Calculated properties

Q: What does binary-encounter-Bethe (BEB) theory on Hartree-Fock orbitals with an ωB97M-V threshold give for gaseous Ag(NH3) (name: amminesilver) (remark: not checked against measurements; Hartree-Fock's electronic state may differ from DFT's)?
A: The total electron-impact ionization cross section at 8 eV is 1.03 Å², the total electron-impact ionization cross section at 10 eV is 1.75 Å², the total electron-impact ionization cross section at 12 eV is 2.27 Å², the total electron-impact ionization cross section at 15 eV is 3.19 Å², the total electron-impact ionization cross section at 20 eV is 4.78 Å² and the total electron-impact ionization cross section at 30 eV is 6.94 Å².

Task: estimate the r²SCAN+rVV10 result for one adsorbed Co atom on a (0001)-oriented Ru substrate compressed by 3% along both in-plane directions (remark: this method missed its lab check on metal adatoms).
Answer: E_ads (vs. isolated atom, negative = bound) -3.920 eV

Q: What does transition-state theory on rev-vdW-DF2//r²SCAN+rVV10 (no better than guessing on published processes) give for the initial uptake of MoOCl4 after the inhibitor pyridine (100 Pa; a full layer wherever it stays) on adsorbate-free TiN(100) paired with non-crystalline Al₂O₃ bearing 7.2 OH per square nanometre (gas-phase precursor at a pressure of 10 Pa) (remark: this method missed its lab check on sticking probabilities; first steps on ideal surfaces, not a film's selectivity; one patch of a glass that a learned potential made; the limits are for a further step that takes 1 s or no time; the slab has a lower form; this approach missed its lab check on selectivity; uptake on TiN(100) may be too high)?
A: The lower bound on log₁₀(r_TiN(100)/r_Al₂O₃) at 400 °C is -4.4 and the log10(r_TiN(100)/r_Al₂O₃) upper bound (400 °C) is 0.0.

Task: estimate the HSE06 ΔSCF on r²SCAN+rVV10 geometries result for a C atom (in C2H7AlN; bonded to 3 H and C) of the adsorbed product of the step N-AlEt2* + NH3 → N-AlEt(NH2)* + C2H6 (earlier: AlEt3 monomer binds at N-H and loses Et as C2H6) on AlN(101̄0) slab with each top Al terminated by a single NH₂ and each top N by a single H (surface concentration Γ = 1.08 nm⁻²) (remark: its lab check passed, but had no case like this; the product may have lower forms).
Answer: C 1s core ionization energy (relative to the vacuum level of the surface with no adsorbate, calibrated using one experimental peak) 289.19 eV

Task: estimate the LAK on r²SCAN geometries result for Ga-site-doped GaN (P63mc, [Be]/([Be]+[Ga]) = 2.78%, N_Be = 1.2×10²¹ cm⁻³) (neutral dopants arranged periodically, fixed undoped r2SCAN cell, without spin-orbit interaction) (remark: not checked against measurements).
Answer: v_doped/v_undoped (band velocity at the Fermi surface, supercell folding corrected) 0.98, spectral weight of the unfolded band at the Fermi surface 90 %, Be band character at EF 0.6 % and fraction of the band on the replaced host atom prior to doping, at the Fermi surface 0.7 %

Q: What does transition-state theory on ωB97M-V//r²SCAN+rVV10 give for the reaction O-H* + SiH3(NSi2H6) → O-SiH3* + disilazane (first ligand exchange) on hydroxylated m-HfO₂(1̄11) (2.3 terminal OH nm⁻², 2.3 bridging OH nm⁻²) (lateral cell area of 1.31 nm²) (remark: r2SCAN+rVV10 missed its lab check on barriers; a more strongly bound state lies off this path; other bonds change too; the products lie above the transition state)?
A: The log10 k_ads→TS (k in s⁻¹) at 100 °C is 6.8, the log10 k_ads→TS (k in s⁻¹) at 200 °C is 7.9, the log10 k_ads→TS (k in s⁻¹) at 300 °C is 8.6 and the log10 k_ads→TS (k in s⁻¹) at 400 °C is 9.1.

Task: estimate the r²SCAN (VASP) result for Ge_P at the (111) CTB in InP (F4̄3m, no. 216) (rotational twin, -1 charge state, energy zero at its bulk site on the lower-energy side of the polar interface) (remark: not checked against measurements; uncertain by about 0.005 eV from the potential step across the fault).
Answer: relative energy of the site with local hexagonal stacking 1.3 Å from the fault midplane on the cation-face side 0.020 eV, E_site (cubic stacking, 2.1 Å from the fault midplane toward the anion face) 0.008 eV, E_site at d = 4.7 Å from the fault center (cation-face side, cubic layer) 0.015 eV and E_site (cubic stacking, 5.6 Å from the fault midplane toward the anion face) 0.000 eV

Task: estimate the PBE0-D3(BJ)//ωB97X-D3(BJ) result for the gas-phase dissociative electron attachment e⁻ + WH2F → WHF + H⁻ (remark: not checked against measurements).
Answer: Eth (thermochemical, 0 K) 2.36 eV

Task: estimate the HISS result for magnesium substituting for silicon in β-Si₃N₄ (P6₃/m, no. 176) (M_tot = 1 μ_B at q = -1, M_tot = 0 μ_B at q = -2) (remark: such barriers missed their lab check, and real ones can be far lower).
Answer: Marcus activation energy for hole capture by the defect in charge state -2 0.20 eV

Q: What does RPBE give for Mo(110) with adsorbed NH and no other surface species or termination layer (not dissociated, surface concentration 0.89E14 cm-2) (remark: the same calculation in r2SCAN+rVV10 missed its lab check)?
A: The adsorption energy (negative if bound) is -5.39 eV.

Task: estimate the B3LYP-D4/C-PCM result for the intermediate in the aqueous oxidation of the Si-H bond of SiH(SiH3)2-H (a cluster model of silicon) by HO2⁻ (1 further explicit water, etchant at 1 mol/L, multistep oxidation; at this point: adduct).
Answer: Si–H(leaving group) distance 1.500 Å, Si–O bond distance (new bond) 1.920 Å and angle between the newly formed bond and the leaving-group bond 88 °

Task: estimate the r²SCAN-D4/SMD//B3LYP-D4 result for Si–O bond scission in SiF₃-OSiH₃, a molecular model of SiO₂, via acidic hydrolysis with H₃O⁺ in water (3 extra explicit H2O, [etchant] = 1 M, associative pathway) (remark: this method missed its lab check; probably too high, as the hydronium must stay beside the bond).
Answer: complexation free energy at 25 °C (reactant complex minus separated reactants) 33.0 kJ mol⁻¹, free energy of TS1 (Si–O formation with H transfer) relative to the isolated reactants at 25 °C 51.7 kJ mol⁻¹, relative free energy ΔG of the adduct IM1 at 25 °C (separated reactants taken as zero) 47.9 kJ mol⁻¹, G(TS2) − G(separated reactants) for H transfer at 25 °C 57.3 kJ mol⁻¹, ΔG(separated reactants → adduct Int2) at 25 °C 51.8 kJ mol⁻¹ and Gibbs energy ΔG of transition state 3 (hydrogen transfer step) with respect to infinitely separated reactants at 25 °C 52.2 kJ mol⁻¹

Task: estimate the rev-vdW-DF2 result for CH₃NHCHCH₂* → CH₃NHCHCH* + H* on Co/Si-terminated CoSi(100).
Answer: C-H bond length in the transition state (breaking bond) 1.66 Å, ν_imag of the transition state (magnitude, slab frozen) 592 cm-1, net QTAIM charge on the adsorbate in the transition state -0.31 e and ZPE(TS) − ZPE(reactant state) -0.17 eV

Task: estimate the HSE06+rVV10 on r²SCAN+rVV10 geometries result for lone lithium atom on a free-standing one-layer 1H-WS₂ membrane with one missing S atom in the top face (adatom arriving from the upper side, at its relaxed position, 80-atom periodic layer).
Answer: highest occupied eigenvalue aligned to the electrostatic vacuum potential on the atom's side -5.00 eV and E_LUMO − E_vac (atom side) -3.93 eV

Task: estimate the r²SCAN result for V_O containing one H in amorphous In_1Ga_3Zn_2O_x (q = 0, H–Ga = 1.58 Å, H–Zn = 2.09 Å, nearest O at 2.66 Å from H) (remark: a learned potential made the glass).
Answer: QB(H) -0.42 e

Task: estimate the ωB97M-V//ωB97X-D3(BJ) result for the gas-phase dissociation GaH3(NHMe2)⁺ (in loosely held pieces) → GaH2(NHMe2)⁺ + H (remark: not checked against measurements).
Answer: dissociation energy at 0 K 0.78 eV